Al6BP7 (space group R3m) was studied in GGA-PBEsol, where its effective mass of electrons equals 0.22 m0.

Within HSE, Pb4SnTe5 (space group Immm) (remark: doubtful) is found to have an effective mass of electrons of 0.14 m0.